InPt<sub>2</sub>Ca<sub>2</sub> (space group C2/c) by r²SCAN+SOC -> electronic density of states near the Fermi level (within about 0.2 eV) 0.356 states/eV per atom